Simulation summary

crystal, symmetry, case, theory, remark, result
Zn3SeTe2, "I-4m2, no. 119", under uniaxial strain of +2.4% in the [001] direction, LDA, -, hole conductivity effective mass (directional harmonic mean) 0.162 m_e
ScAlN2, C2/m, -1.6% biaxial strain in the (010) plane, PBE, -, "hole conductivity effective mass (directional harmonic mean) 0.421 m_e; strain energy 8.757 meV atom⁻¹; average in-plane normal stress (+ tensile, − compressive) -8.519 GPa"
ordered Hf0.75Ti0.25Se2, -, "freestanding sheet, in-plane uniaxial ε = -0.5%, ⊥ shortest lattice translation", GLLB-SC, -, hole conductivity effective mass (directional harmonic mean) 0.192 m_e
HfZrO4, P-4m2, -, r2SCAN, doubtful, hole conductivity effective mass (directional harmonic mean) 1.281 m_e
Mg2TiSnO6, R3, -, PBE, -, hole conductivity effective mass (directional harmonic mean) 1.752 m_e
ordered Sn0.25Si0.75, "P-4m2, no. 115", "(110) biaxial strain, ε = +1%", PBE, doubtful: the gap is so narrow that the bands may be inverted, hole conductivity effective mass (directional harmonic mean) 0.142 m_e
ordered ZnS0.6Se0.4, "R3m, no. 160", -, r²SCAN+rVV10, -, hole conductivity effective mass (directional harmonic mean) 0.398 m_e
BaSrIn2O5, "Cc, no. 9", -, PBE, doubtful, hole conductivity effective mass (directional harmonic mean) 0.773 m_e
AlGaAsN, "I212121, no. 24", -, PBEsol, -, hole conductivity effective mass (directional harmonic mean) 1.674 m_e
cubic perovskite strontium hafnate, -, -, PBEsol, doubtful, hole conductivity effective mass (directional harmonic mean) 1.211 m_e
MgZn2S3, "Pmn21, no. 31", cell parameters taken from MgCd2S3, PBEsol, -, hole conductivity effective mass (directional harmonic mean) 0.450 m_e
Sr3Hf2TiO9, "P4/mmm, no. 123", -, PBEsol, doubtful, hole conductivity effective mass (directional harmonic mean) 1.249 m_e